Computed values

DFT (r2SCAN) predicts that orthorhombic Al<sub>2</sub>CO (aluminium monoxycarbide) (No. 33) has a maximum longitudinal piezoelectric coefficient e<sub>33</sub>* of 1.46 C/m², a maximum longitudinal piezoelectric coefficient d<sub>33</sub>* of 7.0 pC/N, a max. shear d coefficient of 7.8 pC/N, an unsigned hydrostatic piezo coefficient d<sub>h</sub> of 2.1 pC/N, a highest longitudinal piezoelectric coefficient g of 61.3 mV m/N and a maximum piezoelectric coupling k² for the thickness mode of 7.0 %.

r2SCAN+rVV10 and HSE06 predicts that orthorhombic VC<sub>10</sub>N<sub>2</sub>H<sub>8</sub>F<sub>3</sub> (No. 23) has a maximum longitudinal piezoelectric coefficient e<sub>33</sub>* of 0.04 C/m², an unsigned hydrostatic piezo coefficient d<sub>h</sub> of 0.0 pC/N and a maximum piezoelectric coupling k² for the thickness mode of 0.2 %.

r2SCAN+rVV10 and r2SCAN gives CdAlSbS (R3m) a maximum longitudinal piezoelectric coefficient e<sub>33</sub>* of 0.39 C/m², a maximum longitudinal piezoelectric coefficient d<sub>33</sub>* of 3.6 pC/N, a max. shear d coefficient of 3.5 pC/N, an unsigned hydrostatic piezo coefficient d<sub>h</sub> of 3.9 pC/N, a highest longitudinal piezoelectric coefficient g of 38.3 mV m/N and a maximum piezoelectric coupling k² for the thickness mode of 1.5 %.

r2SCAN+rVV10 and r2SCAN predicts that tetragonal Ag<sub>2</sub>MgGeSe<sub>4</sub> (No. 82) has a maximum longitudinal piezoelectric coefficient e<sub>33</sub>* of 0.39 C/m² and an unsigned hydrostatic piezo coefficient d<sub>h</sub> of 0.0 pC/N.

DFT (r2SCAN) gives cubic HfOS (hafnium oxysulfide) (No. 198) a maximum longitudinal piezoelectric coefficient e<sub>33</sub>* of 0.72 C/m², a maximum longitudinal piezoelectric coefficient d<sub>33</sub>* of 5.5 pC/N, a max. shear d coefficient of 9.4 pC/N, an unsigned hydrostatic piezo coefficient d<sub>h</sub> of 0.0 pC/N, a highest longitudinal piezoelectric coefficient g of 38.4 mV m/N and a maximum piezoelectric coupling k² for the thickness mode of 1.6 %.

r2SCAN+U and HSE06 predicts that CaY2MoO6 (P1) has a maximum longitudinal piezoelectric coefficient e<sub>33</sub>* of 0.93 C/m², a maximum longitudinal piezoelectric coefficient d<sub>33</sub>* of 6.1 pC/N, a max. shear d coefficient of 7.3 pC/N, an unsigned hydrostatic piezo coefficient d<sub>h</sub> of 4.9 pC/N, a highest longitudinal piezoelectric coefficient g of 45.0 mV m/N and a maximum piezoelectric coupling k² for the thickness mode of 3.7 %.

r2SCAN+rVV10 and r2SCAN predicts that orthorhombic In<sub>3</sub>PS<sub>3</sub> (No. 31) has a maximum longitudinal piezoelectric coefficient e<sub>33</sub>* of 0.32 C/m², a maximum longitudinal piezoelectric coefficient d<sub>33</sub>* of 8.5 pC/N, a max. shear d coefficient of 19.8 pC/N, an unsigned hydrostatic piezo coefficient d<sub>h</sub> of 0.3 pC/N, a highest longitudinal piezoelectric coefficient g of 98.9 mV m/N and a maximum piezoelectric coupling k² for the thickness mode of 2.0 %.

DFT (r2SCAN) gives tetragonal CdSiP<sub>2</sub> (cadmium silicon diphosphide) (No. 122) a maximum longitudinal piezoelectric coefficient e<sub>33</sub>* of 0.14 C/m², a maximum longitudinal piezoelectric coefficient d<sub>33</sub>* of 1.2 pC/N, a max. shear d coefficient of 3.2 pC/N, an unsigned hydrostatic piezo coefficient d<sub>h</sub> of 0.0 pC/N, a highest longitudinal piezoelectric coefficient g of 10.8 mV m/N and a maximum piezoelectric coupling k² for the thickness mode of 0.1 %.